Computed values

1. Al substituting for Ni at the Σ3 (111)[1-10] symmetric tilt grain boundary in NiAl with the CsCl structure, substituting for Ni 2.6 Å from the boundary plane, one antisite atom per 0.57 nm²: r2SCAN meta-GGA (remark: not checked against measurements) ΔE_seg from a substitutional site in bulk NiAl (negative = attractive) -0.41 eV
2. amorphous InGaZnO4, In atom (bonded to 6 O; 3.15 Å from the defect) at interstitial H (charge +1; as a hydroxyl; nearest metals Ga at 2.4 Å, Zn at 2.5 Å, Zn at 2.7 Å, Zn at 2.8 Å and Ga at 3.0 Å): LAK on r²SCAN geometries (remark: such values missed their lab check, which had only other elements; a learned potential made the glass) ¹¹⁵In quadrupolar coupling constant C_Q -89 MHz
3. unmodified tungsten (110), ordered monolayer of the alcohol C12H26O (R-OH → RO* + ½ H2, R = dodecyl), 3.54 molecules per nm², 1 per cell: BEEF-vdW on rev-vdW-DF2 geometries (remark: not checked against measurements) per-molecule reaction energy ΔEr (from the uncoated surface and gaseous reactant, ΔEr < 0 favorable) -2.01 eV, substrate workfunction (WF) before SAM deposition 5.06 eV
4. CH2C(CH)OH* → CH2C(CH)O* + H* on Rh(111): harmonic transition-state theory on r²SCAN+rVV10//rev-vdW-DF2 (remark: the same calculation in rev-vdW-DF2 missed its lab check on barriers; the slab's lower magnetic state isn't used) lg(k_fwd/s⁻¹) at 200 °C 5.4, lg(k_fwd/s⁻¹) at 300 °C 6.7, lg(k_fwd/s⁻¹) at 400 °C 7.6, log10 kb (s⁻¹ per site, unit coverages) at 300 °C 5.9
5. Mo on Zr's site in free-standing monolayer 1T-ZrS2: r²SCAN+rVV10 (remark: not checked against measurements) formation energy when neutral (from bcc Mo and hcp Zr) 4.11 eV
6. In4AsP3 (P-43m, No. 215), C in an interstitial position, an ordered alloy: r²SCAN+rVV10 with HSE06 band edges (remark: a charge may not be stable; a lower state may be missing) (+2/+1) defect level above the top of the valence band 0.14 eV, (+2/+1) defect level below the bottom of the conduction band 1.00 eV
7. the gas-phase dissociation Ni(CO)(N2)⁺ → Ni(CO) + N2⁺: ωB97M-V//ωB97X-D3(BJ) (remark: not checked against measurements; unsure, as CCSD(T) disagrees; the double hybrid and the other functionals disagree) fragmentation energy at 0 K 9.95 eV
8. amorphous TiO2 with 4.1 OH/nm², reaction O-H* + MoCl5 → O-MoCl4* + HCl at a full inhibitor layer of 3-hexyne (bound by hexyne + H* → C6H11*; 2.7 per nm²), less one molecule per cell,, 1.46 nm² cell, gas at 10 Pa: transition-state theory on r²SCAN+rVV10 (remark: not checked against measurements; an unconfirmed saddle; its electronic state is in doubt; one patch of a glass that a learned potential made; with estimated vibrations) activation energy of the reaction from the adsorbed state, from the local Arrhenius slope at 400 °C 1.12 eV, log10 of the attempt frequency for reaction from the adsorbed state in s⁻¹ at 400 °C 13.2, log10 of the first-order rate constant for reaction of the adsorbed species, in s⁻¹, at 400 °C 4.8, log10(k_−1/s⁻¹) for the reverse step at 400 °C 11.0, log10 of the reactive uptake coefficient at 400 °C -1.4